DFT results

Formula	Symmetry	Case	Functional	Remark	⁷³Ge NQCC (eQV_zz/h) [MHz]	Voronoi spin population of the atom [electrons]
α-quartz GeO₂	P3₁21	Ti-for-Ge substitution (Ti_Ge), charge +1, spin 1/2, about C1 symmetry, nucleus: Ge with 4 O at 1.71 to 1.85 Å, 1.85 Å from the atom with the most spin	PBEsol on HSE06 geometries	a lower, rearranged state exists	-43.6	-0.007